Calculated properties

When Ga-site Cd in intermetallic BaCaZn2Ga2 (P-3m1, #164) (1/8 substitution) is calculated with r²SCAN+rVV10+SOC, the substitution energy is 0.48 eV.

When C-site P in PbCO2Cl (C2/m, #12) (1/8 substitution) is calculated with r²SCAN (remark: doubtful: the cell's symmetry or starting geometry may have kept it from a lower structure), the substitution energy is 0.31 eV.

We ran r²SCAN+rVV10 on Co substituting for Fe (next to 8 Fe) in D03 Fe3Ga (Fm-3m) (1 in 24) and found that its substitution energy is -0.10 eV.

We ran HSE06 on O-site N in calcium zinc oxide Ca3ZnO (R-3m, #166) (1/7 substitution) and found that its substitution energy is 3.53 eV.

When Mn-site Fe in intermetallic V2MoMn (P4/mmm, #123) (1/8 substitution) is calculated with GGA-PBEsol, the substitution energy is 0.10 eV.

When Pb substituting for Ga in Ga4NPAs2 (I-42m) (1 in 16) is calculated with SevenNet-l3i5 (machine-learned potential), the substitution energy is 1.19 eV.

We ran GGA-PBEsol on Ag substituting for Si in chalcopyrite MgSiAs2 (I-42d) (1 in 16) (remark: doubtful) and found that its substitution energy is 2.68 eV.

We ran r²SCAN on Sn-site Au in lead tin mercury telluride PbSn2HgTe4 (Pmmm, #47) (1/8 substitution) (remark: doubtful: the cells may differ in a second way, such as a distortion that only some of them made, so their differences needn't come from the stated change) and found that its substitution energy is 0.96 eV.

We ran PET-OMat-S (machine-learned potential) on Al-site Ge (site 3 of 4) in Al4NP3 (Cm, #8) (1/16 substitution) and found that its substitution energy is 1.70 eV.

When Mo substituting for Sn in δ-AuSn (P63/mmc) (1 in 16) is calculated with GGA-PBEsol (remark: doubtful), the substitution energy is 3.46 eV.

We ran r²SCAN on Al substituting for Zn in CaZn2Ga3 (P6/mmm) (1 in 12) and found that its substitution energy is 0.25 eV.

When S-site O (next to 6 Sr) in strontium lead sulfide Sr4PbS5 (I4/mmm, #139) (1/25 substitution) is calculated with r²SCAN (remark: doubtful), the substitution energy is 0.01 eV.